{"compound": "monoclinic Cu2ZnSiS3Te", "space_group": "#8", "method": "PET-OMat-S (machine-learned potential)", "lowest zone-center optical phonon frequency (negative if imaginary) [cm-1]": 64.02}
{"compound": "LaAuPb", "space_group": "P63mc", "method": "HSE", "lowest zone-center optical phonon frequency (negative if imaginary) [cm-1]": 55.56}
{"compound": "orthorhombic La-Cu-In compound LaCu4In", "space_group": "#65", "method": "HSE03", "lowest zone-center optical phonon frequency (negative if imaginary) [cm-1]": 65.40}
{"compound": "rhombohedral In5P2Sb3", "space_group": "#160", "method": "PET-MAD-S 1.6 (machine-learned potential)", "lowest zone-center optical phonon frequency (negative if imaginary) [cm-1]": 27.11, "isotropic average of the lattice thermal conductivity tensor at 300 K [W/m·K]": 10.34, "lattice thermal conductivity perpendicular to the c axis at 300 K [W/m·K]": 11.22, "c-axis lattice thermal conductivity at 300 K [W/m·K]": 8.584, "lattice thermal conductivity (κ_xx + κ_yy + κ_zz)/3 at 300 K with one isotope per element [W/m·K]": 10.39}
{"compound": "β-mercury(II) sulfide", "system": "under biaxial strain of +3% in the (001) plane, other dimensions fixed", "method": "r²SCAN", "lowest zone-center optical phonon frequency (negative if imaginary) [cm-1]": 126.1}
{"compound": "monoclinic Au-Ag-Ni-In compound Au2AgNiIn2", "space_group": "#5", "method": "r²SCAN", "lowest zone-center optical phonon frequency (negative if imaginary) [cm-1]": 31.51}
{"compound": "hexagonal magnesium yttrium palladium silicide Mg3Y3PdSi2", "space_group": "#189", "method": "GGA-PBEsol", "lowest zone-center optical phonon frequency (negative if imaginary) [cm-1]": 108.9, "phonon-induced electrical resistivity parallel to the basal plane at 300 K [μΩ cm]": 75.03, "phonon-limited resistivity along the c axis at 300 K [μΩ cm]": 24.92, "electron-phonon coupling strength λ": 0.272, "electronic mean free path at T = 300 K [nm]": 6.689}
{"compound": "Ti2Pd3", "space_group": "C2/m", "method": "r²SCAN", "lowest zone-center optical phonon frequency (negative if imaginary) [cm-1]": 117.7}
{"compound": "calcium metagermanate perovskite", "space_group": "#62", "system": "+0.5% [001] uniaxial strain", "method": "GGA-PBEsol", "lowest zone-center optical phonon frequency (negative if imaginary) [cm-1]": 140.5, "⟨ε_∞⟩": 4.566, "isotropically averaged refractive index n(λ → ∞)": 2.137}
{"compound": "hexagonal zirconium monotelluride (ZrTe)", "space_group": "#187", "system": "biaxially strained by +2.4% in the (10-10) plane", "method": "DFT-LDA", "lowest zone-center optical phonon frequency (negative if imaginary) [cm-1]": 192.8}
{"compound": "berndtite (stannic sulfide)", "space_group": "#164", "system": "biaxially strained by -0.8% in the (10-10) plane", "method": "HSE06+D3", "lowest zone-center optical phonon frequency (negative if imaginary) [cm-1]": 206.6}
{"compound": "YPt2Ag3", "space_group": "Imm2", "method": "MACE-MPA-0 (machine-learned potential)", "lowest zone-center optical phonon frequency (negative if imaginary) [cm-1]": 31.18}
{"compound": "tetragonal sodium lanthanum vanadium oxide NaLaVO4", "space_group": "#129", "system": "-0.75% [001] uniaxial strain", "method": "SevenNet-0 (machine-learned potential)", "remark": "not the ground state", "lowest zone-center optical phonon frequency (negative if imaginary) [cm-1]": 60.09}
{"compound": "hexagonal Ti-Sn compound Ti2Sn", "space_group": "#194", "system": "pressurized to 12 GPa", "method": "r²SCAN", "lowest zone-center optical phonon frequency (negative if imaginary) [cm-1]": 78.08}
{"compound": "hexagonal gadolinium sesquioxide", "system": "biaxially strained by -3.6% in the (10-10) plane", "method": "GGA-PBEsol", "lowest zone-center optical phonon frequency (negative if imaginary) [cm-1]": 109.7}
{"compound": "rhombohedral rubidium silver rhodium fluoride RbAg2RhF6", "space_group": "#148", "system": "biaxially strained by -0.8% in the (11-20) plane", "method": "r²SCAN", "lowest zone-center optical phonon frequency (negative if imaginary) [cm-1]": 61.16, "⟨ε_∞⟩": 2.840, "isotropically averaged refractive index n(λ → ∞)": 1.685}